* Li2Se3Sn (Cc, monoclinic): r²SCAN magnetization M 0.00 Bohr magnetons per atom
* ordered Ga0.75Al0.25N (Pm, monoclinic): r²SCAN magnetization M 0.00 Bohr magnetons per atom
* O29V12 (C2/m, monoclinic): r²SCAN+U modulus of elasticity in shear 43 GPa, E-modulus 111 GPa
* C3Mg2Ti5 (R-3m, rhombohedral): r²SCAN magnetization M 0.00 Bohr magnetons per atom
* La6MoO12 (R-3): r²SCAN crystallographic density Dx 6.13 g/cm3, E_compound − E_competing phases 8 meV/atom, cohesive energy per atom 6.77 eV atom⁻¹
* BBr3K (P21/c, monoclinic): r²SCAN crystallographic density Dx 3.34 g/cm3, E_compound − E_competing phases 29 meV/atom, cohesive energy per atom 3.33 eV atom⁻¹
* Cr5O16P4 (P-1, triclinic): HSE06 highest magnetic moment on any atom 3.12 μB, Js 0.00 T, min(E_non-FM) − EFM -14 meV per magnetic atom
* NbO4Sr2 (I4/mmm, tetragonal): r²SCAN enthalpy of formation -3.04 eV atom⁻¹
* ScAu2Al (Fm-3m): r²SCAN crystallographic density Dx 11.01 g/cm3, E_compound − E_competing phases 30 meV/atom, cohesive energy per atom 4.35 eV atom⁻¹, DOS at the Fermi level 0.44 per eV per atom
* LiGa2V3O8 (R-3m): the RPA on the spins' coupling (on r²SCAN+U's orbitals) RPA ferromagnetic stabilization energy -73 meV per magnetic atom
* tetragonal tungsten bronze Ba3Nb5O15: r²SCAN crystallographic density Dx 5.82 g/cm3, E_compound − E_competing phases 1 meV/atom, cohesive energy per atom 6.64 eV atom⁻¹, DOS at the Fermi level 0.11 per eV per atom
* O13Sr5Ti5 (P-1, triclinic): r²SCAN crystallographic density Dx 4.89 g/cm3, E_compound − E_competing phases 57 meV/atom, cohesive energy per atom 6.24 eV atom⁻¹, DOS at the Fermi level 0.20 per eV per atom
* Pt7Sc4Si2 (Pbam, orthorhombic), (111) face: r²SCAN E_surf 1.84 J m⁻²
* LiSrAsO4 (P61): r²SCAN volume 13.6 Å³ per atom
* CaZrN2 (I41/amd): r²SCAN crystallographic density Dx 5.03 g/cm3, E_compound − E_competing phases 91 meV/atom, cohesive energy per atom 6.01 eV atom⁻¹
* Ni2Rh (I4/mmm, tetragonal): r²SCAN highest magnetic moment on any atom 0.92 μB, Js 0.84 T, spin polarization ratio at the Fermi energy (absolute value) 60 %, min(E_non-FM) − EFM 59 meV per magnetic atom
* GeLuRu (P-62m, hexagonal), (10-12) face: r²SCAN work function 3.65 eV
* Sr2P2Se6 (P21/c): r²SCAN crystallographic density Dx 4.31 g/cm3, E_compound − E_competing phases -146 meV/atom, cohesive energy per atom 3.69 eV atom⁻¹
* Al2VO5 (Cmcm): HSE06 calculated direct band gap 2.25 eV
* BiLaSn (Cmcm, orthorhombic), (021) face: r²SCAN work function 4.29 eV
* GeRhY (Pnma, orthorhombic): r²SCAN volume 18.7 Å³ per atom
* Li5O4Y (P2/m, monoclinic): r²SCAN enthalpy of formation -2.42 eV atom⁻¹
* AlN2Ti4 (Cmcm, orthorhombic), (011) face: r²SCAN E_surf 2.12 J m⁻²
* SSeSi (C2/m, monoclinic): r²SCAN+rVV10 magnetization M 0.00 Bohr magnetons per atom